ligand detachment step Al(N(CH3)2)(a) → Al(a) + N(CH3)2(a) on the Mo(110) slab | r2SCAN+rVV10//rev-vdW-DF2 (remark: this method puts whole depositions too far uphill) | ΔE of reaction with adsorbates at infinite separation: -0.15 eV
reaction Ru(Me-amd)2(CO)2* + O* → Ru(CH3NC(CH3)NCH2)(Me-amd)(CO)2* + OH* on Ru(10-11), Me-amd: N,N'-dimethylacetamidinate | r2SCAN+rVV10//rev-vdW-DF2 (remark: this method puts whole depositions too far uphill) | ΔE of reaction with adsorbates at infinite separation: -0.10 eV